Calculated properties

Compound  Space group  Functional  Calculated density [g/cm3]  Atomisation energy per atom [eV atom⁻¹]  Electronic DOS g(E$_{F}$) [per eV per atom]  expt.
TaS  Fm-3m  DFT (r2SCAN)  11.26  5.66  0.803  TaS (phase not stated): density = 9.2 g/cm³